Simulation summary

According to r²SCAN, Al2EuLaO6 (space group Imm2, orthorhombic) has a magnetization M of 0.60 Bohr magnetons per atom. At the r²SCAN level, Ga4Y3La2 (space group P2_1/c, monoclinic) shows a magnetization M of 0.00 Bohr magnetons per atom. According to r2SCAN+rVV10, C6H12CuN6O10 (space group P-1) has a magnetization M of 0.03 Bohr magnetons per atom. At the r2SCAN+U level, TiNpMnO6 (space group P-31c, trigonal) shows a magnetization M of 0.67 Bohr magnetons per atom. At the r²SCAN level, PbCuVO5H (space group Pnma, orthorhombic) shows a magnetization M of 0.00 Bohr magnetons per atom. At the r²SCAN level, AlGa2Fe6 (space group C2/m, monoclinic) shows a magnetization M of 1.68 Bohr magnetons per atom. At the r²SCAN level, PuAcPO2 (space group Cmcm, orthorhombic) shows a magnetization M of 0.00 Bohr magnetons per atom. According to r2SCAN+U, Hf2AlFeCa3SiO12 (space group I-42d, tetragonal) has a magnetization M of 0.00 Bohr magnetons per atom. According to r2SCAN+U, WCaLiF8 (space group I-4, tetragonal) has a magnetization M of 0.09 Bohr magnetons per atom. At the r2SCAN+U level, SnFeNa2O4 (space group P2/m, monoclinic) shows a magnetization M of 0.00 Bohr magnetons per atom. At the r²SCAN level, Cu6La6O17 (space group P312, trigonal) shows a magnetization M of 0.00 Bohr magnetons per atom. At the r²SCAN level, SrY2Ni9 (space group R-3m) shows a magnetization M of 0.19 Bohr magnetons per atom. At the r²SCAN level, inverse Heusler NiMn2Ge shows a magnetization M of 0.12 Bohr magnetons per atom. At the r2SCAN+U level, CuFe2(PO4)3 (space group R-3c) shows a magnetization M of 0.00 Bohr magnetons per atom. At the r²SCAN level, Zn5Pd6Ni (space group Cmmm, orthorhombic) shows a magnetization M of 0.00 Bohr magnetons per atom. At the r2SCAN+U+rVV10 level, AmCr2F12 (space group P-1, triclinic) shows a magnetization M of 0.60 Bohr magnetons per atom.